Computed values

MEAM (force field) gives Mn2FeCo [P4/mmm] a wavenumber of the lowest-lying optical phonon at the Brillouin zone centre (negative if imaginary) of 100.2 1/cm.